{"compound": "Mn2Ni2GeSi", "space_group": "Pmc21, no. 26", "method": "DFT-r2SCAN", "lead of parallel spins with both orders on one structure [meV per magnetic atom]": 44.7, "change of the lead of parallel spins for each 1% more volume [meV per magnetic atom]": -3.14, "excess volume of parallel spins over the opposed order [%]": -0.77, "size of the moments with parallel spins over that in the opposed order": 0.97}
{"compound": "LuFeCo", "space_group": "Imma, no. 74", "method": "DFT-r2SCAN", "lead of parallel spins with both orders on one structure [meV per magnetic atom]": 158.8, "change of the lead of parallel spins for each 1% more volume [meV per magnetic atom]": 1.30, "size of the moments with parallel spins over that in the opposed order": 1.15}